## an isolated pair of neutral He and Ru atoms, lowest electronic state found, relative to the separate atoms
scalar-relativistic LDA results
remark: not checked against measurements
V(r = 0.3 Å): 786.4 eV
V(r = 0.35 Å): 552.1 eV
V(r = 0.4 Å): 392.2 eV
V(r = 0.45 Å): 282.1 eV
V(r = 0.5 Å): 205.7 eV
V(r = 0.6 Å): 113.8 eV

## an isolated pair of neutral Na and Al atoms, lowest electronic state found, relative to the separate atoms
scalar-relativistic MP2 results
remark: not checked against measurements
V(r = 1.4 Å): 9.237 eV
V(r = 1.5 Å): 7.018 eV
V(r = 1.6 Å): 5.371 eV
V(r = 1.8 Å): 3.115 eV
V(r = 2 Å): 1.655 eV
V(r = 2.2 Å): 0.619 eV

## pair of neutral Co and Ba atoms in vacuum, lowest potential curve found, separated-atom asymptote set to zero
scalar-relativistic PBE0 results
remark: not checked against measurements
V(r = 1.3 Å): 32.25 eV
V(r = 1.4 Å): 19.22 eV
V(r = 1.5 Å): 11.06 eV
V(r = 1.6 Å): 6.036 eV
V(r = 1.8 Å): 1.432 eV
V(r = 2 Å): -0.044 eV

## pair of neutral S and Ag atoms in vacuum, lowest potential curve found, separated-atom asymptote set to zero
scalar-relativistic Hartree-Fock results
remark: not checked against measurements
V(r = 1.2 Å): 44.83 eV
V(r = 1.3 Å): 29.46 eV
V(r = 1.4 Å): 19.33 eV
V(r = 1.5 Å): 12.53 eV
V(r = 1.6 Å): 7.892 eV
V(r = 1.8 Å): 2.560 eV

## an isolated pair of neutral N and Mo atoms, lowest electronic state found, relative to the separate atoms
scalar-relativistic PBE0 results
remark: not checked against measurements
V(r = 1 Å): 31.18 eV
V(r = 1.1 Å): 14.77 eV
V(r = 1.2 Å): 5.257 eV
V(r = 1.3 Å): -0.215 eV
V(r = 1.4 Å): -3.204 eV
V(r = 1.5 Å): -4.612 eV

## pair of neutral Na and Mg atoms in vacuum, lowest potential curve found, separated-atom asymptote set to zero
scalar-relativistic MP2 results
remark: not checked against measurements
V(r = 2.4 Å): 0.808 eV
V(r = 2.6 Å): 0.437 eV
V(r = 2.8 Å): 0.219 eV
V(r = 3 Å): 0.099 eV

## pair of neutral H and Nb atoms in vacuum, lowest potential curve found, separated-atom asymptote set to zero
scalar-relativistic LDA results
remark: not checked against measurements
V(r = 0.6 Å): 63.28 eV
V(r = 0.7 Å): 36.95 eV
V(r = 0.8 Å): 21.79 eV
V(r = 0.9 Å): 12.63 eV
V(r = 1 Å): 6.858 eV
V(r = 1.1 Å): 3.109 eV

## pair of neutral N and Nb atoms in vacuum, lowest potential curve found, separated-atom asymptote set to zero
scalar-relativistic Hartree-Fock results
remark: not checked against measurements
V(r = 1 Å): 36.07 eV
V(r = 1.1 Å): 19.15 eV
V(r = 1.2 Å): 9.406 eV
V(r = 1.3 Å): 3.833 eV
V(r = 1.4 Å): 0.792 eV
V(r = 1.5 Å): -0.654 eV

## pair of neutral Cu and Tc atoms in vacuum, lowest potential curve found, separated-atom asymptote set to zero
scalar-relativistic ωB97M-V results
remark: not checked against measurements
V(r = 0.3 Å): 7969.7 eV
V(r = 0.35 Å): 5359.0 eV
V(r = 0.4 Å): 3711.1 eV
V(r = 0.45 Å): 2647.1 eV
V(r = 0.5 Å): 1945.9 eV
V(r = 0.6 Å): 1036.8 eV

## pair of neutral Se and Sn atoms in vacuum, lowest potential curve found, separated-atom asymptote set to zero
scalar-relativistic r²SCAN results
remark: not checked against measurements
V(r = 0.7 Å): 834.6 eV
V(r = 0.8 Å): 510.0 eV
V(r = 0.9 Å): 310.8 eV
V(r = 1 Å): 192.2 eV
V(r = 1.1 Å): 121.5 eV
V(r = 1.2 Å): 78.11 eV

## an isolated pair of neutral Ga and Xe atoms, lowest electronic state found, relative to the separate atoms
scalar-relativistic MP2 results
remark: not checked against measurements
V(r = 1.3 Å): 57.14 eV
V(r = 1.4 Å): 39.76 eV
V(r = 1.5 Å): 27.88 eV
V(r = 1.6 Å): 19.66 eV
V(r = 1.8 Å): 9.924 eV
V(r = 2 Å): 5.103 eV

## an isolated pair of neutral Ti and Zn atoms, lowest electronic state found, relative to the separate atoms
scalar-relativistic r²SCAN results
remark: not checked against measurements; r2SCAN's free Ti atom has a configuration that isn't the lowest in CCSD(T)
V(r = 1.5 Å): 10.72 eV
V(r = 1.6 Å): 7.220 eV
V(r = 1.8 Å): 3.115 eV
V(r = 2 Å): 1.073 eV
V(r = 2.2 Å): 0.071 eV
V(r = 2.4 Å): -0.373 eV

## pair of neutral Rh and Ag atoms in vacuum, lowest potential curve found, separated-atom asymptote set to zero
scalar-relativistic MP2 results
remark: not checked against measurements
V(r = 0.4 Å): 5738.2 eV
V(r = 0.5 Å): 3031.2 eV
V(r = 0.6 Å): 1730.4 eV
V(r = 0.7 Å): 993.9 eV
V(r = 0.8 Å): 573.8 eV
V(r = 0.9 Å): 344.1 eV

## pair of neutral Li and Lu atoms in vacuum, lowest potential curve found, separated-atom asymptote set to zero
scalar-relativistic ωB97M-V results
remark: not checked against measurements
V(r = 1.5 Å): 4.903 eV
V(r = 1.6 Å): 3.549 eV
V(r = 1.8 Å): 1.899 eV
V(r = 2 Å): 0.975 eV
V(r = 2.2 Å): 0.448 eV
V(r = 2.4 Å): 0.190 eV

## pair of neutral Ar and Hg atoms in vacuum, lowest potential curve found, separated-atom asymptote set to zero
scalar-relativistic LDA results
remark: not checked against measurements
V(r = 3.5 Å): -0.050 eV

## pair of neutral Ne and S atoms in vacuum, lowest potential curve found, separated-atom asymptote set to zero
scalar-relativistic ωB97M-V results
remark: not checked against measurements
V(r = 2.4 Å): 0.268 eV
V(r = 2.6 Å): 0.115 eV
V(r = 2.8 Å): 0.044 eV

## pair of neutral Cd and Sn atoms in vacuum, lowest potential curve found, separated-atom asymptote set to zero
scalar-relativistic PBE0 results
remark: not checked against measurements
V(r = 0.35 Å): 9050.7 eV
V(r = 0.4 Å): 6268.2 eV
V(r = 0.45 Å): 4546.9 eV
V(r = 0.5 Å): 3390.3 eV
V(r = 0.6 Å): 1930.1 eV
V(r = 0.7 Å): 1112.5 eV

## pair of neutral As and Sb atoms in vacuum, lowest potential curve found, separated-atom asymptote set to zero
scalar-relativistic LDA results
remark: not checked against measurements
V(r = 2.2 Å): -4.599 eV

## pair of neutral Ar and Pt atoms in vacuum, lowest potential curve found, separated-atom asymptote set to zero
scalar-relativistic CCSD(T) results
remark: not checked against measurements
V(r = 0.4 Å): 3775.1 eV
V(r = 0.45 Å): 2666.1 eV
V(r = 0.5 Å): 1928.0 eV
V(r = 0.6 Å): 1078.8 eV
V(r = 0.7 Å): 637.8 eV
V(r = 0.8 Å): 380.5 eV

## pair of neutral Ne and Re atoms in vacuum, lowest potential curve found, separated-atom asymptote set to zero
scalar-relativistic MP2 results
remark: not checked against measurements; lacks spin-orbit coupling, which matters here
V(r = 1.5 Å): 10.14 eV
V(r = 1.6 Å): 7.151 eV
V(r = 1.8 Å): 3.469 eV
V(r = 2 Å): 1.835 eV
V(r = 2.2 Å): 1.028 eV
V(r = 2.4 Å): 0.586 eV

## an isolated pair of neutral Ni and Pt atoms, lowest electronic state found, relative to the separate atoms
scalar-relativistic CCSD(T) results
remark: not checked against measurements; lacks spin-orbit coupling, which matters here; less sure, as one determinant describes the pair poorly
V(r = 1.5 Å): 12.11 eV
V(r = 1.8 Å): -0.055 eV
V(r = 2 Å): -2.131 eV

## pair of neutral Mg and Tc atoms in vacuum, lowest potential curve found, separated-atom asymptote set to zero
scalar-relativistic CCSD(T) results
remark: not checked against measurements
V(r = 0.25 Å): 5889.1 eV
V(r = 0.3 Å): 3837.5 eV
V(r = 0.35 Å): 2641.1 eV
V(r = 0.4 Å): 1898.9 eV
V(r = 0.45 Å): 1391.6 eV
V(r = 0.5 Å): 1016.7 eV

## an isolated pair of neutral Ar and Ga atoms, lowest electronic state found, relative to the separate atoms
scalar-relativistic Hartree-Fock results
remark: not checked against measurements
V(r = 0.5 Å): 1089.7 eV
V(r = 0.6 Å): 588.2 eV
V(r = 0.7 Å): 338.0 eV
V(r = 0.8 Å): 209.8 eV
V(r = 0.9 Å): 138.0 eV
V(r = 1 Å): 93.71 eV

## pair of neutral Cr and Pb atoms in vacuum, lowest potential curve found, separated-atom asymptote set to zero
scalar-relativistic r²SCAN results
remark: not checked against measurements
V(r = 0.7 Å): 785.0 eV
V(r = 0.8 Å): 467.4 eV
V(r = 0.9 Å): 292.8 eV

## pair of neutral Sc and Cr atoms in vacuum, lowest potential curve found, separated-atom asymptote set to zero
scalar-relativistic ωB97M-V results
remark: not checked against measurements
V(r = 1.8 Å): 0.878 eV
V(r = 2 Å): 0.431 eV

## an isolated pair of neutral O and K atoms, lowest electronic state found, relative to the separate atoms
scalar-relativistic MP2 results
remark: not checked against measurements
V(r = 0.8 Å): 74.90 eV
V(r = 0.9 Å): 43.14 eV
V(r = 1 Å): 25.17 eV
V(r = 1.1 Å): 15.20 eV
V(r = 1.2 Å): 9.369 eV
V(r = 1.3 Å): 5.709 eV

## pair of neutral Si and Zr atoms in vacuum, lowest potential curve found, separated-atom asymptote set to zero
scalar-relativistic CCSD(T) results
remark: not checked against measurements
V(r = 1.2 Å): 46.56 eV
V(r = 1.3 Å): 29.79 eV
V(r = 1.4 Å): 18.84 eV
V(r = 1.5 Å): 11.56 eV
V(r = 1.6 Å): 6.754 eV
V(r = 1.8 Å): 0.969 eV

## an isolated pair of neutral Br and W atoms, lowest electronic state found, relative to the separate atoms
scalar-relativistic PBE0 results
remark: not checked against measurements
V(r = 0.8 Å): 530.0 eV
V(r = 0.9 Å): 328.0 eV
V(r = 1 Å): 207.4 eV

## pair of neutral Y and La atoms in vacuum, lowest potential curve found, separated-atom asymptote set to zero
scalar-relativistic ωB97M-V results
remark: not checked against measurements
V(r = 1.4 Å): 56.49 eV
V(r = 1.5 Å): 37.94 eV
V(r = 1.6 Å): 25.37 eV
V(r = 1.8 Å): 10.72 eV
V(r = 2 Å): 3.325 eV
V(r = 2.2 Å): 0.112 eV

## pair of neutral B and Os atoms in vacuum, lowest potential curve found, separated-atom asymptote set to zero
scalar-relativistic MP2 results
remark: not checked against measurements; lacks spin-orbit coupling, which matters here
V(r = 1.3 Å): 2.894 eV
V(r = 1.4 Å): -1.002 eV
V(r = 1.5 Å): -3.243 eV

## pair of neutral In and Tl atoms in vacuum, lowest potential curve found, separated-atom asymptote set to zero
scalar-relativistic CCSD(T) results
remark: not checked against measurements; lacks spin-orbit coupling, which matters here
V(r = 2 Å): 3.962 eV
V(r = 2.2 Å): 0.989 eV
V(r = 2.4 Å): -0.305 eV
V(r = 2.6 Å): -0.810 eV

## pair of neutral F and Sn atoms in vacuum, lowest potential curve found, separated-atom asymptote set to zero
scalar-relativistic Hartree-Fock results
remark: not checked against measurements
V(r = 1.1 Å): 45.90 eV
V(r = 1.2 Å): 26.03 eV
V(r = 1.3 Å): 13.69 eV
V(r = 1.4 Å): 6.191 eV
V(r = 1.5 Å): 1.742 eV
V(r = 1.6 Å): -0.810 eV